Calculated properties

We ran r2SCAN+rVV10 on one Sr atom on free-standing single-layer 1H-MoS2 with a lone substitutional Re on one Mo position (at the energy maximum along the penetration reaction coordinate) and found that its absolute out-of-plane displacement from the sheet mid-plane is 0.00 Å, its Bader charge on the Sr atom is 1.16 e, its Hirshfeld moment on Sr is 0.04 μ_B, its total magnetization is 1 μ_B, its nearest-neighbour Sr–Re distance is 2.54 Å and its nearest-neighbour Sr–S distance is 2.59 Å.
When a lone Zr atom on free-standing trigonal-prismatic (1H) monolayer MoS2 with two O replacing the stacked S pair of one column (at the energy maximum along the penetration reaction coordinate) is calculated with r2SCAN+rVV10, the absolute out-of-plane displacement from the sheet mid-plane is 0.62 Å, the Bader charge on the Zr atom is 1.96 e, the Hirshfeld moment on Zr is 0.00 μ_B, the total magnetization is 0.0 μ_B, the nearest-neighbour Zr–O distance is 1.97 Å and the nearest-neighbour Zr–Mo distance is 2.56 Å.
We ran r2SCAN+rVV10 on one C atom on suspended graphene with a hexavacancy whose 6 rim carbons are each passivated by one H (at a site where it displaces an atom of the sheet) (remark: bonds of the sheet break open) and found that its distance from the centre plane of the sheet is 0.00 Å, its in-plane distance from the defect centre is 1.58 Å, its distance from the guest C to the nearest H atom in the sheet is 1.10 Å and its shortest distance from the guest C to the sheet's C is 1.58 Å.